formula, space group, case, theory, result, expt.
MoW2, I4/mmm, -, SCAN, mean density of states in a window of roughly ±0.2 eV centred on EF 0.456 states/eV per atom; ⟨vF⟩ 7.883 10⁵ m/s, -
CaC2-type YC2, -, uniaxially strained by -2% along [001], DFT (PBE), mean density of states in a window of roughly ±0.2 eV centred on EF 0.243 states/eV per atom; ⟨vF⟩ 9.806 10⁵ m/s; strain energy per atom 8.744 meV atom⁻¹; tension-positive uniaxial stress -10.63 GPa, -
A15 V3Ir, Pm-3n, -, LDA (VWN), mean density of states in a window of roughly ±0.2 eV centred on EF 0.684 states/eV per atom, -
TaTiMo2, P2/m, cell parameters taken from TaWMo2, DFT (PBEsol), mean density of states in a window of roughly ±0.2 eV centred on EF 1.182 states/eV per atom; ⟨vF⟩ 3.749 10⁵ m/s; directionally averaged bare plasma frequency 6.707 eV; orientationally averaged ρλ figure of merit 5.811 10⁻¹⁶ Ω m², -
NbWSi4, P4/mmm, -, r2SCAN meta-GGA, mean density of states in a window of roughly ±0.2 eV centred on EF 0.219 states/eV per atom; Hill-averaged shear modulus GH 175.4 GPa; aggregate Young's modulus Y (VRH) 409.7 GPa; elastic stiffness c11 344.0 GPa; elastic stiffness c12 137.0 GPa; elastic stiffness c13 102.7 GPa, -
CrB-type NbB, -, +2.25% [010]/[001] shear strain, DFT (PBE), mean density of states in a window of roughly ±0.2 eV centred on EF 0.234 states/eV per atom; ⟨vF⟩ 5.977 10⁵ m/s, -
body-centered cubic Na, -, (110) plane strained biaxially by +1%, DFT (PBEsol), mean density of states in a window of roughly ±0.2 eV centred on EF 0.459 states/eV per atom; ⟨vF⟩ 10.69 10⁵ m/s; directionally averaged bare plasma frequency 6.000 eV; orientationally averaged ρλ figure of merit 14.08 10⁻¹⁶ Ω m²; strain energy per atom 0.090 meV atom⁻¹; mean in-plane stress (negative in compression) 0.088 GPa, "unstrained Na (Im-3m): plasma energy 5.91 eV (from optical plasma edge, core polarisation neglected)"
AgAl, P2/m, -, SCAN, mean density of states in a window of roughly ±0.2 eV centred on EF 0.318 states/eV per atom, -
Cu3Sn, Fm-3m, cell parameters taken from Cu3Al, r2SCAN meta-GGA, mean density of states in a window of roughly ±0.2 eV centred on EF 0.176 states/eV per atom; ⟨vF⟩ 13.92 10⁵ m/s; directionally averaged bare plasma frequency 8.523 eV; orientationally averaged ρλ figure of merit 9.259 10⁻¹⁶ Ω m², -
rock-salt LaTe, Fm-3m, -1.5% biaxial strain in the (111) plane, DFT (PBEsol), mean density of states in a window of roughly ±0.2 eV centred on EF 0.673 states/eV per atom; ⟨vF⟩ 6.448 10⁵ m/s; directionally averaged bare plasma frequency 5.003 eV; in-plane Drude plasma frequency 4.973 eV; c-axis Drude plasma frequency 5.063 eV; orientationally averaged ρλ figure of merit 13.95 10⁻¹⁶ Ω m², -
HfNbCN, P3m1, -, DFT (PBE), mean density of states in a window of roughly ±0.2 eV centred on EF 0.171 states/eV per atom; ⟨vF⟩ 4.796 10⁵ m/s, -
TaVN, P4/nmm, -, WC, mean density of states in a window of roughly ±0.2 eV centred on EF 0.430 states/eV per atom, -
rock-salt HfC, Fm-3m, pressure: 8 GPa, PBE+SOC, mean density of states in a window of roughly ±0.2 eV centred on EF 0.133 states/eV per atom, -
L12 TaCo3, Pm-3m, -, TPSS, mean density of states in a window of roughly ±0.2 eV centred on EF 0.881 states/eV per atom; ⟨vF⟩ 2.671 10⁵ m/s, -
PbAlGeH, P3m1, on the lattice of BaAlGeH, DFT (PBEsol), mean density of states in a window of roughly ±0.2 eV centred on EF 0.147 states/eV per atom, -
Au2AgSn, P-6m2, -, DFT (PBEsol), mean density of states in a window of roughly ±0.2 eV centred on EF 0.501 states/eV per atom; ⟨vF⟩ 7.688 10⁵ m/s; elastic stiffness c11 88.56 GPa; elastic stiffness c12 102.0 GPa; elastic stiffness c13 87.75 GPa; elastic stiffness c33 152.6 GPa, -